First-principles data

We ran HSE06 ΔSCF on r2SCAN geometries on an O atom (neighbours Ga at 1.81 Å (which has 4 O), Zn at 2.01 Å (4 O), In at 2.13 Å (5 O); 2.88 Å from the defect) at an O vacancy (charge 0; the missing O was bonded to 1 In and 2 Ga; nearest metals Ga at 1.5 Å, Ga at 1.7 Å, In at 2.4 Å, In at 3.2 Å and Ga at 3.6 Å) in amorphous InGaZnO4 (cooled at 3 K/ps) (remark: not checked against measurements; a learned potential made the glass) and found that its core-electron binding energy shift ΔCEBE of O 1s from the O mean in the defect-free film is -0.11 eV.
We ran r2SCAN on r2SCAN+rVV10 geometries on a (001)-cut slab of θ-Al₂O₃ (C2/m) with 6 cationic layers and vacuum on both sides (2×1 slab supercell, top and bottom each binding 2 H₂O per 34 Å² cell, (hkl) in the 11.8 × 2.9 × 5.6 Å setting) (remark: not checked against measurements) and found that its 0 K formation energy E_f relative to bulk corundum (R3̄c) and H₂O(g) is 12.0 meV per cation and its energy of the crystal that it was cut from relative to the bulk α (corundum, R-3c) phase is 54.6 meV per cation.
We ran r2SCAN+rVV10 on an O atom (in ClOS; bonded to S, and to Si of the surface) of reacted SOCl2 (split into ClOS (on Si) and Cl (on Si)) on Si(100)-(2×1), with one H on each dimer atom (coverage 0.85 per nm²) (remark: other products may be lower) and found that its bonded O–S distance is 1.63 angstrom, its length of the O-Si bond to the substrate is 1.69 angstrom and its height along the surface normal, measured from the adsorbate-free slab's topmost heavy atom is 1.5 angstrom.
When the extrinsic Frank partial in carbon (space group Fd3̄m, #227) (Burgers vector 1/3⟨111⟩, line along ⟨110⟩, fault plane (111), core structure: 5/7 ring, with every atom fourfold, dipole array with cores 13 Å apart) is calculated with HSE06 on r2SCAN geometries (remark: this method missed its lab check), the energy of the highest occupied state above the bulk valence band maximum, for a bulk band gap of 5.29 eV is 0.15 eV and the lowest unoccupied state above the bulk valence band maximum, for a bulk band gap of 5.29 eV is 4.24 eV.
We ran HSE06 on r2SCAN geometries on an O atom (bonded to 2 In and 1 Ga; 2.64 Å from the defect) at interstitial H (charge +1; as a hydroxyl; nearest metals Ga at 2.3 Å, Zn at 2.6 Å, Ga at 2.9 Å, In at 3.1 Å and Ga at 3.2 Å) in amorphous oxide with a metal composition of In:Ga:Zn = 2:2:1 (remark: such values missed their lab check; a learned potential made the glass; includes a lasting rearrangement of the glass) and found that its NQCC C_Q for ¹⁷O is 4.01 MHz.
We ran rev-vdW-DF2 on the reaction Hf(N(CH3)2)3(NH2)* → Hf(N(CH3)2)2(NH2)* + N(CH3)2* on Hf/N-terminated HfN(100) and found that its breaking Hf-N bond distance at the TS is 3.39 angstrom, its imaginary frequency of the transition state (magnitude, rigid slab) is 152 cm-1, its net Bader charge of the adsorbate at the transition state is -0.84 e and its zero-point energy correction to the forward activation energy is -0.05 eV.
We ran r2SCAN-D4/SMD//B3LYP-D4 with 12 explicit outer waters on the aqueous-phase complexation reaction Si(C₂HO₄)(OH)₃(H₂O) + C₂H₂O₄ ⇌ Si(C₂O₄)₂(H₂O)₂ + 2 H₂O (ligand, in any protonation state: oxalate) (remark: not checked against measurements, and ωB97M-V/SMD's mean absolute error on binding constants is 1.8 log units) and found that its log_10 K (25 °C) is 7.9.
When a two-atom system of uncharged Co and Kr in free space (lowest electronic state found, relative to the separated-atom limit) is calculated with scalar-relativistic Hartree-Fock (remark: not checked against measurements), the potential energy of interaction with the atoms 0.25 Å apart is 9974.8 eV, the potential energy of interaction with the atoms 0.3 Å apart is 6604.4 eV, the potential energy of interaction with the atoms 0.35 Å apart is 4385.2 eV, the potential energy of interaction with the atoms 0.4 Å apart is 3002.6 eV, the potential energy of interaction with the atoms 0.45 Å apart is 2142.6 eV and the potential energy of interaction with the atoms 0.5 Å apart is 1578.9 eV.